DFT results

crystal; system; functional; remark; q_ads (Bader) [e]; change in surface work function after adsorption [eV]; upper end of the adsorbate's harmonic vibrational spectrum [cm^-1]
MoO2(acac)2 adsorbed on Mo(110) precovered with 9.1 NH per nm²; 1.75 nm² cell, acac: acetylacetonate; rev-vdW-DF2; "the layer rearranges into a higher form than its reference, and a lower one may exist; the layer has a lower arrangement that the search missed"; -2.55; -0.09; 3098